Calculations on In₂BP₃ [I4̄m2, No. 119] with PET-OMAD-S (machine-learned potential) yield a shear modulus (Hill average) of 37.32 GPa, a Young's modulus (Hill average) of 97.71 GPa, an elastic constant C11 of 139.6 GPa, an elastic constant C12 of 42.65 GPa, an elastic constant C13 of 64.22 GPa and an elastic constant C33 of 151.5 GPa.

With SevenNet-0 (machine-learned potential), we obtain for NbCoCu4 [F-43m] a shear modulus (Hill average) of 36.36 GPa, a Young's modulus (Hill average) of 100.6 GPa, an elastic constant C11 of 177.6 GPa, an elastic constant C12 of 127.8 GPa, an elastic constant C44 of 46.89 GPa and a Poisson's ratio (Hill average) of 0.384.

Calculations on LiSrCuF₆ (lithium strontium copper fluoride) [P312, No. 149] with LDA yield a shear modulus (Hill average) of 26.63 GPa, a Young's modulus (Hill average) of 71.43 GPa, an elastic constant C11 of 105.7 GPa, an elastic constant C12 of 60.79 GPa, an elastic constant C13 of 59.86 GPa and an elastic constant C33 of 102.9 GPa.

With PBEsol, we obtain for SrO (strontium oxide) [P6₃/mmc, No. 194] (starting prototype: wurtzite) a shear modulus (Hill average) of 25.72 GPa, a Young's modulus (Hill average) of 69.30 GPa, an energy relative to the rocksalt structure of 73.67 meV/atom and a Poisson's ratio (Hill average) of 0.347. When SrO (cubic, Fm-3m) is measured, the Young's modulus is 143 GPa (293 K, polycrystal average from single-crystal data). When SrO (rock salt, Fm-3m) is measured, the shear modulus is 58.69 GPa (single crystal, 298 K, Hill average from single-crystal constants, ultrasonic pulse) and the Poisson's ratio is 0.212 (single crystal, 300 K, Hill average from single-crystal constants, ultrasonic pulse).

With PET-OMat-S (machine-learned potential), we obtain for CsYTe₂ (cesium yttrium telluride) [P3̄m1, No. 164] a shear modulus (Hill average) of 14.83 GPa, a Young's modulus (Hill average) of 37.34 GPa, an elastic constant C11 of 44.03 GPa, an elastic constant C12 of 14.55 GPa, an elastic constant C13 of 15.51 GPa and an elastic constant C33 of 54.80 GPa.

With PET-MAD-S 1.6+D3(BJ) (machine-learned potential), we obtain for KMg₄PAs₂ [P4/mmm, No. 123] a shear modulus (Hill average) of 17.82 GPa, a Young's modulus (Hill average) of 44.87 GPa, an elastic constant C11 of 91.96 GPa, an elastic constant C12 of 12.98 GPa, an elastic constant C13 of 7.92 GPa and an elastic constant C33 of 50.34 GPa.

Calculations on RbKAgAs (rubidium potassium silver arsenide) [P2₁/m, No. 11] with PET-MAD-S 1.6 (machine-learned potential) yield a shear modulus (Hill average) of 11.50 GPa, a Young's modulus (Hill average) of 29.41 GPa, a highest zone-centre vibration of the computed cell of 218.3 cm⁻¹, a Poisson's ratio (Hill average) of 0.279, a longitudinal speed of sound in a polycrystal of 3.034 km/s and a transverse speed of sound in a polycrystal of 1.680 km/s.

Calculations on NaSrLaBr₆ (sodium strontium lanthanum bromide) [P3, No. 143] with PBEsol yield a shear modulus (Hill average) of 15.37 GPa, a Young's modulus (Hill average) of 40.02 GPa, an elastic constant C11 of 50.23 GPa, an elastic constant C12 of 21.83 GPa and an elastic constant C13 of 27.56 GPa.

Calculations on Ga₂Al₂N₃P [Cmm2, No. 35] with PBEsol yield a shear modulus (Hill average) of 82.50 GPa, a Young's modulus (Hill average) of 209.3 GPa, a Poisson's ratio (Hill average) of 0.268, a Vickers hardness (empirical estimate) of 12.46 GPa and a longitudinal speed of sound in a polycrystal of 7.816 km/s.

Calculations on modified-fluorite ruthenium dioxide with PET-OMAD-S (machine-learned potential) yield a shear modulus (Hill average) of 155.6 GPa, a Young's modulus (Hill average) of 397.0 GPa, an elastic constant C11 of 473.5 GPa, an elastic constant C12 of 205.3 GPa, an elastic constant C44 of 171.9 GPa and a Poisson's ratio (Hill average) of 0.276. Measurements on it find a C44 of 144 GPa (cubic Pa-3, Brillouin scattering).

Calculations on In8N5P3 [P3m1] with PBEsol yield a shear modulus (Hill average) of 37.36 GPa, a Young's modulus (Hill average) of 99.17 GPa, an elastic constant C11 of 146.6 GPa, an elastic constant C12 of 69.13 GPa, an elastic constant C13 of 66.59 GPa and an elastic constant C33 of 164.9 GPa.

Calculations on KNa2As [Pmmn] with HSE03 yield a shear modulus (Hill average) of 10.11 GPa, a Young's modulus (Hill average) of 25.04 GPa, a highest zone-centre vibration of the computed cell of 217.6 cm⁻¹, a Poisson's ratio (Hill average) of 0.239, a longitudinal speed of sound in a polycrystal of 3.652 km/s and a transverse speed of sound in a polycrystal of 2.139 km/s.

Calculations on Na₂Ni₃Se₄ (sodium nickel selenide) [Fmmm, No. 69] with PBEsol yield a shear modulus (Hill average) of 10.81 GPa, a Young's modulus (Hill average) of 29.09 GPa, a highest zone-centre vibration of the computed cell of 315.5 cm⁻¹, a Poisson's ratio (Hill average) of 0.345, a longitudinal speed of sound in a polycrystal of 3.000 km/s and a transverse speed of sound in a polycrystal of 1.458 km/s.

Calculations on the Ta-Nb-V-Al compound Ta₃NbV₄Al₄ [Pmm2, No. 25] with SevenNet-0 (machine-learned potential) (remark: doubtful: it relaxed to a cell whose proportions differ from the given one's by over 8%) yield a shear modulus (Hill average) of 49.27 GPa, a Young's modulus (Hill average) of 133.7 GPa, a highest zone-centre vibration of the computed cell of 391.3 cm⁻¹, an energy of mixing from TaVAl and NbVAl in the Imma structure of 0.388 meV/atom, a Poisson's ratio (Hill average) of 0.357 and a longitudinal speed of sound in a polycrystal of 5.141 km/s.

With MACE-MPA-0 (machine-learned potential), we obtain for MgFeNi₂C (magnesium iron nickel carbide) [P4/mmm, No. 123] a shear modulus (Hill average) of 71.99 GPa, a Young's modulus (Hill average) of 185.9 GPa, an elastic constant C11 of 280.4 GPa, an elastic constant C12 of 76.43 GPa, an elastic constant C13 of 88.47 GPa and an elastic constant C33 of 270.6 GPa.

Calculations on Mg₂Ag₂Ga₂Se₃S₃ [P1, No. 1] with PET-OMat-S (machine-learned potential) yield a shear modulus (Hill average) of 17.49 GPa, a Young's modulus (Hill average) of 47.07 GPa, a highest zone-centre vibration of the computed cell of 365.9 cm⁻¹, an energy of mixing from MgAgGaSe3 and MgAgGaS3 in the Cm structure of 4.864 meV/atom, a Poisson's ratio (Hill average) of 0.346 and a longitudinal speed of sound in a polycrystal of 4.204 km/s.

With PBEsol, we obtain for BiGaO3 [R3c] a shear modulus (Hill average) of 48.89 GPa, a Young's modulus (Hill average) of 129.6 GPa, an elastic constant C11 of 245.4 GPa, an elastic constant C12 of 132.7 GPa and an elastic constant C13 of 54.51 GPa.

With MACE-MPA-0 (machine-learned potential), we obtain for the Zr-Ti-Cu-Ga compound ZrTi₂CuGa₂ [I4/mmm, No. 139] a shear modulus (Hill average) of 50.20 GPa, a Young's modulus (Hill average) of 131.5 GPa, an elastic constant C11 of 164.9 GPa, an elastic constant C12 of 76.03 GPa, an elastic constant C13 of 97.93 GPa and an elastic constant C33 of 163.7 GPa.

With EAM (force field), we obtain for the Ag-Cu compound AgCu₇ [P4/mmm, No. 123] a shear modulus (Hill average) of 30.65 GPa, a Young's modulus (Hill average) of 84.40 GPa, an elastic constant C11 of 150.3 GPa, an elastic constant C12 of 67.69 GPa, an elastic constant C13 of 116.7 GPa and an elastic constant C33 of 179.7 GPa.

Calculations on the Pd-Cu compound Pd₇Cu [Fm3̄m, No. 225] with EAM (force field) yield a shear modulus (Hill average) of 50.76 GPa, a Young's modulus (Hill average) of 139.7 GPa, an elastic constant C11 of 226.4 GPa, an elastic constant C12 of 169.5 GPa, an elastic constant C44 of 74.75 GPa and a Poisson's ratio (Hill average) of 0.376.

Calculations on CaCdSe₂ (calcium cadmium selenide) [R3̄m, No. 166] with PBEsol yield a shear modulus (Hill average) of 27.71 GPa, a Young's modulus (Hill average) of 72.11 GPa, an elastic constant C11 of 99.98 GPa, an elastic constant C12 of 42.07 GPa and an elastic constant C13 of 42.35 GPa.

With EAM (force field), we obtain for the Ti-Ta-Mo compound Ti₂TaMo₃ [P3m1, No. 156] a shear modulus (Hill average) of 76.47 GPa, a Young's modulus (Hill average) of 200.3 GPa, an elastic constant C11 of 291.7 GPa, an elastic constant C12 of 120.4 GPa, an elastic constant C13 of 110.8 GPa and an elastic constant C33 of 312.0 GPa.

With r²SCAN, we obtain for RbKS₅ (rubidium potassium sulfide) [Cm, No. 8] a shear modulus (Hill average) of 3.65 GPa, a Young's modulus (Hill average) of 9.53 GPa, a Poisson's ratio (Hill average) of 0.307, a longitudinal speed of sound in a polycrystal of 2.454 km/s and a transverse speed of sound in a polycrystal of 1.296 km/s.

Calculations on InGa₂Al₂As₅ (indium gallium aluminum arsenide) [I4̄m2, No. 119] with GFN1-xTB (tight binding) yield a shear modulus (Hill average) of 23.27 GPa, a Young's modulus (Hill average) of 61.96 GPa, an elastic constant C11 of 97.88 GPa, an elastic constant C12 of 35.97 GPa, an elastic constant C13 of 51.36 GPa and an elastic constant C33 of 77.79 GPa.